Formula	Case	Method	Remark	Result
Ga₂O₃ in the amorphous state	O atom (bonded to 3 Ga at 1.84 to 2.01 Å), defect-free, quenched sample 5	r2SCAN with semicore states	such values missed their lab check; a learned potential made the glass	quadrupole coupling C_Q of ¹⁷O 6.07 MHz
hafnon (HfSiO₄)	Y_Hf–Y_Hf complex, charge 0, spin 1, about C2h symmetry, nucleus: Hf with 8 O at 2.10 to 2.30 Å, 4.14 Å from the atom with the most spin, mean of 2 alike	r2SCAN on HSE06 geometries	the isotropic part lacks core polarization	isotropic ¹⁷⁷Hf hyperfine coupling a -1.19 MHz; axial ¹⁷⁷Hf hyperfine coupling b (A∥ = a + 2b) 0.12 MHz
reaction NiCp(NO)(g) + 2 SiH3N(CH3)2(g) → NiSi2(s) + 2 CH3NCH2(g) + 3/2 C2H2(g) + HCN(g) + CO(g) + 9/2 H2(g)	-	optB88-vdW//rev-vdW-DF2	this method missed its lab check, putting depositions too far uphill	electronic reaction energy 5.07 eV; reaction free energy with each gas at 1 bar (200 °C) -0.31 eV; reaction free energy with each gas at 1 bar (300 °C) -1.26 eV; reaction free energy with each gas at 1 bar (400 °C) -2.23 eV
a Si dangling bond (backed by three N) with B in place of the Si near the interface of SiO2 on Si3N4	6.8 Å into the amorphous Si3N4 from interface 1	TASK	one site in one model; a metastable level in HSE06; the carrier is trapped on other atoms nearby; the same calculation in HSE06 missed its lab check	transition level above valence band of amorphous Si3N4 (-1/-2) 2.04 eV